Calculated properties

r²SCAN gives Er$_3$Cu$_4$Ge$_4$ [Immm] a mean energy of a set of vacancies of 1.77 eV.